At the r²SCAN level, B₂Co₃Mn (space group Fmm2, No. 42) (remark: doubtful: the cell and its end members may not have kept one structure) shows an energy of mixing from Mn2B and Co2B in the I4/mcm structure of -95.61 meV/atom.

According to HSE, Cu2ZnSiSSe3 (space group Cm) has a lowest optical phonon at the zone centre (negative if imaginary) of 68.56 cm⁻¹.

At the GGA-PBEsol level, CaCl₆Zr (space group Fm-3m, No. 225) shows a Poisson's ratio (Hill average) of 0.321, a longitudinal speed of sound in a polycrystal of 4.700 km/s, a transverse speed of sound in a polycrystal of 2.413 km/s and an elastic Debye temperature of 247.7 K.

According to r²SCAN, AsBaO₈PZr (space group Cm, No. 8) (-2.4% biaxial strain in the (001) plane) (remark: without LO-TO splitting) has a highest zone-center phonon frequency of 1151 cm-1.

At the GGA-PBEsol level, AgPtSb (space group F-43m, No. 216) (remark: doubtful: two programs disagree under PBEsol) shows an electron-phonon coupling constant λ of 1.261.

At the r2SCAN+rVV10 level, Ag₃CoPd₂Sc₃Zn₃ (space group Imm2, No. 44) (remark: doubtful: it includes the strain energy of another functional's geometry) shows an energy of mixing from ScPdAgZn and ScCoAgZn in the F-43m structure of -2.849 meV/atom.

In experiments on Cu2LaNi3 (P6/mmm), the band gap is 0 eV (Haucke compound, a metal, no gap). At the HISS level, Cu₂LaNi₃ (space group P6/mmm, No. 191) shows a computed band gap of 0.0 eV.

According to r²SCAN, Co₂HfSi₂ (space group I4/mmm, No. 139) (-1% biaxial strain in the (110) plane) has a lowest optical phonon at the zone centre (negative if imaginary) of 141.5 cm⁻¹.